First-principles data

formula & system & method & remark & result \\
\hline
intermediate in the aqueous cleavage of the B-O bond of B(OH)2-OSi(OH)3 (a cluster model of borosilicate glass) by H3PO4 & 1 further explicit water, etchant at 1 mol/L, associative path; at this point: adduct & B3LYP-D4/C-PCM & - & B-O distance (bond to the leaving group) 1.449 Å \\
Al(dmap)I adsorbed on Al-terminated Ni2Al3(10-11) & dmap: 1-dimethylamino-2-propoxide & rev-vdW-DF2 & - & Al-N bond length within the adsorbate 2.08 Å; longest C-N bond length within the adsorbate 1.49 Å; Al-I bond length within the adsorbate 2.67 Å \\
single Sc-for-Mo substitution 1.7 Å deep in the Si-terminated (10$\bar{1}$1) slab of hexagonal MoSi$_2$ & - & rev-vdW-DF2 & - & height of Sc above the clean surface's top atoms -1.26 Å; displacement of Sc from the lattice site 0.42 Å; distance from Sc to the nearest Si 2.63 Å; distance from Sc to the nearest Mo 3.15 Å; Bader charge of Sc 1.33 e; largest displacement of a host atom 0.36 Å \\
amorphous phase of In-Ga-Zn-O with 1:1:2 cation stoichiometry & O atom (bonded to 2 In and 1 Zn; 3.37 Å from the defect) at an O vacancy holding one H (charge +1; as H on metal; the missing O was bonded to 2 In and 2 Zn; nearest metals Zn at 1.7 Å, In at 2.2 Å, In at 2.5 Å, Zn at 2.7 Å and Ga at 3.2 Å) & r²SCAN & not checked against measurements; a learned potential made the glass; without the cell's charged background, about 0.2 eV higher per unit of positive charge; with the core hole its sign may differ & initial-state O 1s binding-energy shift (relative to its element's mean in the defect-free film) -0.73 eV; initial-state O 1s binding-energy shift (relative to the same atom without the defect) 0.21 eV \\
(101) surface of α-cristobalite SiO$_2$ with NH$_2$ at a coverage of 4.9 nm⁻² & surface N atom (bonded to 2 H and Si, and to Zr of the adsorbate; 0.4 Å below the adsorbate-free surface's top heavy atom) beside the adsorbed product of the step N-H* + Zr(NMe2)4 → N-Zr(NMe2)3* + HNMe2, areal coverage of 0.61 per square nanometer & PBEsol ΔSCF on r2SCAN+rVV10 geometries & its lab check passed, but had no case like this; one of several forms of this termination; the surface is metastable, as it has a lower form; the product may have lower forms & core-level N 1s binding energy (from the vacuum level of the adsorbate-free surface, calibrated to one measured line) 403.29 eV \\
hydrogenated amorphous silicon, with 10% H (modelled as H12Si108) & reaction Si-Si + CH3OH → Si-OCH3 + H-Si of one molecule with one Si-Si bond, at one 2.47 Å bond picked for a low transition state, with the attacked Si bonded to 4 Si, and the leaving Si to 4 Si at angles of 102°, 104° and 135° to the bond & PBE0-D3(BJ) on r2SCAN+rVV10 geometries & the same calculation in r2SCAN+rVV10 missed its lab check on reaction energies; a learned potential made the glass; some cells of the glass have a lower form & reaction energy (from the free gas and the empty glass, negative if favourable) -0.44 eV \\
hydroxylated ($\bar{1}$11) surface of monoclinic HfO$_2$ with 2.3 terminal OH/nm² and 2.3 bridging OH/nm² & band of the rock of CH3 bonded to In (the lower in wavenumber of 2 such; 2 modes per cell) at the reacting site after the step O-H* + InMe3 → O-InMe2* + CH4, simulation cell of 1.3 nm² & GGA-PBEsol & not checked against measurements; another conformer than in r2SCAN+rVV10; noisy force constants; the product may have lower forms; rough, from few k-points & infrared intensity (per cell, summed over both in-plane directions) 120 km/mol \\
solid Er(C11H20N2)(C11H19N2)3 (C11H20N2 has SMILES CC(C)(C)c1cc(C(C)(C)C)[nH]n1, C11H19N2 has SMILES CC(C)(C)c1cc(C(C)(C)C)[n-]n1) & molecular solid, space group: P21/c, formula units per primitive cell: 4 & rev-vdW-DF2 & this method missed its lab check on differences between like compounds; this functional's sublimation energies depend on the pseudopotentials & static sublimation energy (no vibrations) 191.5 kJ/mol; sublimation enthalpy at 298 K (estimated as the static energy minus 2RT) 186.5 kJ/mol; energy to separate the crystal into unrelaxed molecules 205.0 kJ/mol; energy change of a free molecule on relaxing from its shape in the crystal -13.5 kJ/mol \\
the aqueous cleavage of the Ta-O bond of TaO(OH)2-OTaO(OH)2 (a cluster model of Ta2O5) by HF2⁻ & 4 further explicit waters, etchant at 1 mol/L, a path on which the metal first binds the new group & LC-ωPBE-D3(BJ)/SMD//B3LYP-D4 & this method missed its lab check; includes the metal's uptake of water; the metal may hold too few waters; forms with a further bridge, which can be much lower, were left out & Gibbs energy of the reactant complex relative to the separated reactants (25 °C) -102.1 kJ/mol; Gibbs energy of the first transition state relative to the separated reactants (Ta-F forms, 25 °C) -65.6 kJ/mol; Gibbs energy of the first intermediate relative to the separated reactants (with the bond whole and a new group other than water on the metal, 25 °C) -134.7 kJ/mol; Gibbs energy of the second intermediate relative to the separated reactants (with the bond whole and a new group other than water on the metal, 25 °C) -158.2 kJ/mol; Gibbs energy of the third transition state relative to the separated reactants (2 H transfers, 25 °C) -113.4 kJ/mol; Gibbs energy of the third intermediate relative to the separated reactants (with the bond whole and a new group other than water on the metal, 25 °C) -138.4 kJ/mol \\
pristine GaN(10$\bar{1}$0) & surface Ga atom (bonded to 3 N, and to As of the adsorbate; 0.1 Å below the adsorbate-free surface's top heavy atom) beside intact adsorbed AsH3, areal coverage of 1.01 per square nanometer & HSE06 ΔSCF on r2SCAN+rVV10 geometries & its lab check passed, but had no case like this & core-level Ga 2p3/2 binding-energy shift (relative to the substrate's own line) 0.46 eV \\
α-aluminum(III) oxide & As substitutional on Al, total magnetization (μB): 0 for q = +2, 1 for q = +1 & DD-r2SCAN + one-dimensional multiphonon theory with HSE06 coupling & one charge is never the lowest (negative U); from an extrapolated curve; other routes probably dominate; such values missed their lab check badly, and real capture can be far faster & direct multiphonon capture cross-section at 300 K (electron capture at charge +2) 1.5e-18 cm² \\
the first intermediate in the aqueous cleavage of the Ge-N bond of GeF3-NH2 (a cluster model of the oxidised surface of a nitride of Ge) by HF & 3 further explicit waters, etchant at 1 mol/L, associative path; at this point: adduct & B3LYP-D4/C-PCM & - & Ge-N distance (bond to the leaving group) 1.847 Å \\